Computed values

* C3HfLi2N6 in R-3c, No. 167: r2SCANh net magnetic moment 0.00 μB/atom
* CdF13H8K7Mg6 in P-4m2, No. 115: r2SCAN formation energy -2.29 eV/atom
* GeZr2 in I4/mmm, No. 139: PBEsol formation energy -0.77 eV/atom
* CaTa2O6 in P42/mnm, (103) surface: r2SCAN surface energy 1.00 J/m2
* IrLi2Si3 in P6_3/mmc, No. 194: r2SCAN+rVV10 shear modulus 78 GPa, Young's modulus 194 GPa
* As4Ru in C2/m, No. 12: r2SCAN+rVV10 density 6.88 g/cm³, cohesive energy 4.04 eV/atom, states at Fermi level 0.002 per eV per atom
* Pt2Ga2Ge in P-3m1, (10-10) surface: r2SCAN (remark: perhaps lowered by a distortion) surface energy 0.76 J/m2
* LiN9Sc5Zr3 in Imm2, No. 44, spin-orbit: if heavy: r2SCAN phonon-limited resistivity at 300 K along the best direction in r2SCAN, with any correction for spin-orbit coupling 16.53 μΩ cm, ratio of the highest to the lowest resistivity by direction in r2SCAN, with any correction for spin-orbit coupling 1.41, phonon-limited resistivity at 77 K by Ziman's formula in r2SCAN, with any correction for spin-orbit coupling 0.77 μΩ cm, rise of the phonon-limited resistivity with temperature at 300 K 0.526 % per K, Drude lifetime of the electrons at 300 K in r2SCAN, with any correction for spin-orbit coupling 21.4 fs, plasma energy in r2SCAN, with any correction for spin-orbit coupling 3.38 eV
* Th3P4-type As4Th3: r2SCAN+rVV10 shear modulus 57.4 GPa, Young's modulus 146 GPa
* Sc4HfN5 in I4/m: phonons alone in r2SCAN, at 300 K mean free path of electrons at 300 K in r2SCAN 18.5 nm
* Fe2Co in I4/mmm: r2SCAN density 8.20 g/cm³, energy above competing phases -1 meV/atom, cohesive energy 4.85 eV/atom, states at Fermi level 0.31 per eV per atom
* Be2GaNi2 in I4/mmm, No. 139: r2SCAN bulk modulus 174 GPa